First-principles data

An ordered monolayer of the carboxylic acid C11H5F17O2 (R-COOH → RCOO* + H*, R = 1H,1H,2H,2H-perfluorodecyl, H* on a surface anion) on bare β-Ga2O3(010) (2.91 molecules per nm², 2 per cell) was studied in rev-vdW-DF2 (remark: not checked against measurements; the uncoated surface has a lower, rebuilt form), where its reaction energy per molecule (from the uncoated surface and the gas, negative if favourable) equals -3.19 eV and its reaction energy per area (from the uncoated surface and the gas, negative if favourable) equals -9.3 eV/nm².

An O atom (bonded to 4 Zn; 2.84 Å from the defect) at interstitial H (charge +1; as a hydroxyl; nearest metals Zn at 2.4 Å, Zn at 2.5 Å, Zn at 2.5 Å, Zn at 2.6 Å and Zn at 2.6 Å) in amorphous gallium zinc oxide with an atomic Ga:Zn ratio of 1:5 was studied in r2SCAN (remark: such values missed their lab check; a learned potential made the glass), where its quadrupole coupling C_Q of ¹⁷O equals -1.19 MHz and its field-gradient asymmetry η equals 0.46.

[B(H2PO4)2(OH)(H2O)]⁰(aq) (tetrahedral, singlet, ligand bound by 2 phosphoryl O, protonated at phosphoryl O ×4; ligand, in any protonation state: phosphate) was studied in ωB97M-V/SMD//B3LYP-D4 with 12 explicit outer waters, where its total intrinsic atomic orbital charge on the outer waters equals 0.33 e.

Within PBEsol ΔSCF on r2SCAN geometries, a complex of titanium on the hafnium site and silicon on the hafnium site in monoclinic HfO2 (charge 0, atom: Ti with 6 O at 1.83 to 2.28 Å, part of the defect) (remark: such values missed their lab check, which had only other elements) is found to have a core-level Ti 2p binding-energy shift (relative to Ti on Hf's site at charge 0) of -0.13 eV.

N on O's site near the interface of amorphous SiO2 on amorphous InGaZnO4 (0.8 Å into the amorphous InGaZnO4 from interface 1, at a site bonded to 1 Ga + 1 In + 1 Si) was studied in HSE06 (remark: one site in one model), where its net spin moment (charge state +1) equals 0.00 μB, its length of the N atom's shortest bond, to O (charge state +1) equals 1.515 Å and its intrinsic atomic orbital (IAO) charge of the N atom (charge state +1) equals -0.60 e.

An O atom (neighbours Ga at 1.80 Å (which has 4 O), Ga at 1.81 Å (4 O), Zn at 1.94 Å (4 O); 2.79 Å from the defect) at an O vacancy (charge +2; the missing O was bonded to 2 Ga and 1 Zn; nearest metals Zn at 2.2 Å, Ga at 2.7 Å, Ga at 3.3 Å, Ga at 3.5 Å and Zn at 3.5 Å) in amorphous Ga-Zn oxide (Ga:Zn = 2:1) was studied in r2SCAN (remark: not checked against measurements; a learned potential made the glass; without the cell's charged background, about 0.2 eV higher per unit of positive charge; with the core hole its sign may differ), where its initial-state O 1s binding-energy shift (relative to its element's mean in the defect-free film) equals 0.15 eV and its initial-state O 1s binding-energy shift (relative to the same atom without the defect) equals 0.39 eV.

A complex of yttrium on the aluminum site and hafnium on the aluminum site in α-Al2O3 (ground-state configuration in each charge state) was studied in r2SCAN (remark: not checked against measurements), where its lowest principal value of the elastic dipole (positive if it expands the crystal) (charge -1, Fermi level at the valence band top) equals 35.3 eV, its middle principal value of the elastic dipole (positive if it expands the crystal) (charge -1, Fermi level at the valence band top) equals 45.6 eV and its highest principal value of the elastic dipole (positive if it expands the crystal) (charge -1, Fermi level at the valence band top) equals 56.9 eV.

The reaction SiH3* → SiH2* + H* (further dissociation; following SiH3(NiPr2) → SiH3* + NiPr2*; the grafted Si is bonded to one Ge of the surface) on bare Ge(100), with buckled dimers (p(2×2)) (1.28 nm² cell) was studied in RPBE//r2SCAN+rVV10 (remark: not checked against measurements; a lower path may exist; a spin crossing wasn't calculated; a state may be no true minimum; a structure isn't fully relaxed; its electronic state is in doubt), where its reverse barrier equals 0.76 eV.

Within transition-state theory on RPBE//r2SCAN+rVV10, the reaction C2H5* + H* → C2H6(g) (recombinative desorption) at two neighbouring top atoms (In-C2H5 and In-H) on otherwise H-covered InN(0001) (H on three top atoms in four, 1.30 nm² cell) (remark: r2SCAN+rVV10 missed its lab check on barriers) is found to have a log10 of the rate constant of crossing the barrier in s⁻¹ (400 °C) of 1.3, a log10 of the rate constant of crossing the barrier in s⁻¹ (550 °C) of 3.5 and a log10 of the rate constant of crossing the barrier in s⁻¹ (700 °C) of 5.0.

Within harmonic transition-state theory on RPBE//rev-vdW-DF2, the surface reaction N2H4(ads) + O(ads) → NH2NH(ads) + OH(ads) on Ru(0001) bearing 5.9 preadsorbed O per nm² (supercell area of 1.02 nm²) is found to have a log10 of the forward rate constant in s⁻¹ (200 °C, per site at unit coverages) of 9.8, a log10 of the forward rate constant in s⁻¹ (300 °C, per site at unit coverages) of 10.3 and a log10 of the forward rate constant in s⁻¹ (400 °C, per site at unit coverages) of 10.7.

Within DD-PBE0 on HSE06 geometries, iridium on the aluminum site in AlN (charge -2, spin 1, about C3v symmetry, nucleus: Al with 4 N at 1.82 to 1.91 Å, 3.48 Å from the atom with the most spin, mean of 3 alike) (remark: the isotropic part lacks core polarization) is found to have an isotropic ²⁷Al hyperfine coupling a of -2.53 MHz and an axial ²⁷Al hyperfine coupling b (A∥ = a + 2b) of 0.32 MHz.

A complex of strontium on the hafnium site and lanthanum on the zirconium site in ordered Hf0.5Zr0.5O2 [Pc, no. 7] (polar orthorhombic phase, Hf and Zr in alternate (001) planes, charge 0, spin 1/2, about C1 symmetry, nucleus: Sr with 8 O at 2.31 to 3.11 Å, part of the defect, 5.73 Å from the atom with the most spin) was studied in r2SCAN on HSE06 geometries (remark: the defect's images may have set the spin's place), where its quadrupole coupling eQVzz/h of ⁸⁷Sr equals -49.7 MHz and its net spin on the atom (in its Voronoi cell) equals 0.000 electrons.

Within r2SCAN, a (010)-oriented surface of ZrO2 [P2_1/c, no. 14] (baddeleyite structure, a < b < c, β = 99°, 15.7 Å slab, relaxed in the 1×1 cell, cleaved between atomic planes 0.08 Å apart, O-terminated on both sides, for the Zr atom 1.05 Å below the outermost atom) (remark: may depend on the slab's thickness; the slab may have begun to change phase, so it may depend on the thickness) is found to have an outward displacement from the bulk site (the lower of its 2 distinct values) of -0.39 Å, an outward displacement from the bulk site (the higher of its 2 distinct values) of 0.05 Å, a lateral displacement from the bulk site (the lower of its 2 distinct values) of 0.17 Å, a lateral displacement from the bulk site (the higher of its 2 distinct values) of 0.35 Å, a Bader charge (the lower of its 2 distinct values) of 2.62 e and a Bader charge (the higher of its 2 distinct values) of 2.64 e.

Within r2SCAN, an O atom (bonded to 2 In and 1 Ga; 2.31 Å from the defect) at interstitial H (charge -1; as a hydroxyl; nearest metals Ga at 2.6 Å, Ga at 2.6 Å, In at 2.6 Å, Ga at 2.6 Å and In at 2.7 Å) in amorphous In-Ga-Zn oxide (In:Ga:Zn = 3:2:1) (remark: not checked against measurements; a learned potential made the glass; it may ionize in a larger cell; metals trap two of the electrons, and in HSE06 such forms are almost never as stable as charge +1; without the cell's charged background, about 0.2 eV higher per unit of positive charge; with the core hole its sign may differ) is found to have an initial-state O 1s binding-energy shift (relative to its element's mean in the defect-free film) of -0.30 eV and an initial-state O 1s binding-energy shift (relative to the same atom without the defect) of -0.08 eV.

The reaction H2S → SH* + H* (dissociative adsorption) on bare GaAs(110) facet (1.35 nm² supercell) was studied in ωB97M-V//r2SCAN+rVV10 (remark: r2SCAN+rVV10 missed its lab check on barriers), where its activation barrier (from the adsorbed state) equals 1.18 eV, its transition-state energy (relative to the separated reactants) equals 0.43 eV and its reverse barrier equals 1.36 eV.

The reaction N-H* + MnCp2 → N-Mn(C5H5)* + CpH (first ligand exchange) on beta-Si3N4 (0001) surface, 6.0 NH2/nm² + 6.0 NH/nm² (1.50 nm² supercell) was studied in ωB97M-V//r2SCAN+rVV10 (remark: not checked against measurements), where its reaction energy (from the separated reactants to the separated products) equals 0.32 eV, its reaction energy (from the separated reactants to the separated products, at the best site found) equals -0.27 eV, its reaction energy (from the separated reactants to the adsorbed products, before desorption) equals 0.08 eV and its desorption energy of the gaseous product equals 0.24 eV.